Calculated properties

rhombohedral ZnScSe2 (space group R-3m, No. 166) was studied in HISS, where its D(E) averaged from about 0.2 eV below to about 0.2 eV above EF equals 0.377 states/eV per atom and its mean Fermi speed equals 4.341 10⁵ m/s.
rock-salt VN (space group Fm-3m) was studied in DFT-PBEsol, where its density ρ equals 6.370 g/cm3, its average nearest-neighbor distance ⟨dNN⟩ equals 2.038 Å, its lattice parameter along the a axis equals 4.076 Å and its average of the 6 shortest interatomic distances from the V site equals 2.038 Å. When VN (Fm-3m) is measured, the density is 6.1 g/cm³ (face-centred cubic) and a = 4.137 Å (fcc).
tetragonal RuSi (space group P4/nmm, No. 129) was studied in r2SCAN+SOC, where its D(E) averaged from about 0.2 eV below to about 0.2 eV above EF equals 0.467 states/eV per atom.
La2RhAu (space group R3m) was studied in DFT-r2SCAN, where its phonon-limited basal-plane resistivity at 300 K equals 59.78 μΩ·cm, its ρph(300 K) along c equals 68.87 μΩ·cm, its e-ph coupling constant equals 0.407 and its electron mean free path at 300 K equals 4.980 nm.